Calculated properties

With r²SCAN, we obtain for WRe4Al4 in I4/mmm a fully quasi-harmonic mean linear thermal expansivity at room temperature computed with r2SCAN of 6.3 ×10⁻⁶ K⁻¹ and a fraction of the positive contribution to thermal expansion canceled by modes with negative Grüneisen parameters at room temperature (r2SCAN) of 0.00 %. With r²SCAN, we obtain for CaO2 in C2/c a fully quasi-harmonic mean linear thermal expansivity at room temperature computed with r2SCAN of 12.9 ×10⁻⁶ K⁻¹, a fraction of the positive contribution to thermal expansion canceled by modes with negative Grüneisen parameters at room temperature (r2SCAN) of 0.00 % and a thermal expansion mismatch (r2SCAN mean αL at room temperature vs. 17 × 10⁻⁶/K) of 4.8 ×10⁻⁶ K⁻¹. Calculations on Be4SiO6 in C222 with r²SCAN yield a fully quasi-harmonic mean linear thermal expansivity at room temperature computed with r2SCAN of 4.8 ×10⁻⁶ K⁻¹, a fraction of the positive contribution to thermal expansion canceled by modes with negative Grüneisen parameters at room temperature (r2SCAN) of 0.00 % and a ratio of lattice thermal conductivity to coefficient of linear thermal expansion at room temperature (r2SCAN) of 18.78 MW/m. With r2SCAN+rVV10, we obtain for RbK2Na9Bi4 in P4/mmm a fully quasi-harmonic mean linear thermal expansivity at room temperature computed with r2SCAN of 59.3 ×10⁻⁶ K⁻¹, a fraction of the positive contribution to thermal expansion canceled by modes with negative Grüneisen parameters at room temperature (r2SCAN) of 0.00 % and an adiabatic compression heating coefficient at room temperature calculated with r²SCAN including dispersion of 26.8 K/GPa. Calculations on AlWO4 in C2/m with r²SCAN yield a fully quasi-harmonic mean linear thermal expansivity at room temperature computed with r2SCAN of 4.0 ×10⁻⁶ K⁻¹, a fraction of the positive contribution to thermal expansion canceled by modes with negative Grüneisen parameters at room temperature (r2SCAN) of 2 % and a ratio of lattice thermal conductivity to coefficient of linear thermal expansion at room temperature (r2SCAN) of 8.64 MW/m. With r²SCAN, we obtain for MgSc2S4 in Fd-3m a fully quasi-harmonic mean linear thermal expansivity at room temperature computed with r2SCAN of 7.7 ×10⁻⁶ K⁻¹ and a fraction of the positive contribution to thermal expansion canceled by modes with negative Grüneisen parameters at room temperature (r2SCAN) of 10 %. Calculations on monoclinic AlNbO4 with r²SCAN yield a fully quasi-harmonic mean linear thermal expansivity at room temperature computed with r2SCAN of 3.5 ×10⁻⁶ K⁻¹, a fraction of the positive contribution to thermal expansion canceled by modes with negative Grüneisen parameters at room temperature (r2SCAN) of 15 %, a lowest linear thermal expansion coefficient in any direction at room temperature (r2SCAN) of 2.5 ×10⁻⁶ K⁻¹, a largest principal value of the r²SCAN thermal expansion tensor at room temperature of 4.8 ×10⁻⁶ K⁻¹, a spread of the three axial thermal expansion coefficients at room temperature (r2SCAN) of 2.3 ×10⁻⁶ K⁻¹ and a thermal expansion coefficient along the axis of lowest expansion at room temperature calculated with r2SCAN of 2.5 ×10⁻⁶ K⁻¹. With r²SCAN, we obtain for LiPN2 in I-42d a fully quasi-harmonic mean linear thermal expansivity at room temperature computed with r2SCAN of 7.3 ×10⁻⁶ K⁻¹ and a fraction of the positive contribution to thermal expansion canceled by modes with negative Grüneisen parameters at room temperature (r2SCAN) of 0.00 %. Calculations on LaRhSn in P-62m with r²SCAN yield a fully quasi-harmonic mean linear thermal expansivity at room temperature computed with r2SCAN of 13.7 ×10⁻⁶ K⁻¹ and a fraction of the positive contribution to thermal expansion canceled by modes with negative Grüneisen parameters at room temperature (r2SCAN) of 0.00 %. With r²SCAN, we obtain for B2 DyMg a fully quasi-harmonic mean linear thermal expansivity at room temperature computed with r2SCAN of 13.1 ×10⁻⁶ K⁻¹, a fraction of the positive contribution to thermal expansion canceled by modes with negative Grüneisen parameters at room temperature (r2SCAN) of 0.00 % and a tensile modulus × squared mean CLTE (300 K, r2SCAN) of 8.8 J/(m³ K²). With r2SCAN+rVV10, we obtain for 2H-WS2 a fully quasi-harmonic mean linear thermal expansivity at room temperature computed with r2SCAN of 6.4 ×10⁻⁶ K⁻¹, a fraction of the positive contribution to thermal expansion canceled by modes with negative Grüneisen parameters at room temperature (r2SCAN) of 0.00 %, a lowest linear thermal expansion coefficient in any direction at room temperature (r2SCAN) of 5.5 ×10⁻⁶ K⁻¹ and a largest principal value of the r²SCAN thermal expansion tensor at room temperature of 7.4 ×10⁻⁶ K⁻¹. Calculations on ScTiCoZn in F-43m with r²SCAN yield a fully quasi-harmonic mean linear thermal expansivity at room temperature computed with r2SCAN of 10.6 ×10⁻⁶ K⁻¹, a fraction of the positive contribution to thermal expansion canceled by modes with negative Grüneisen parameters at room temperature (r2SCAN) of 0.00 % and an estimated high-temperature thermal pressure coefficient (r2SCAN) of 3.41 MPa/K.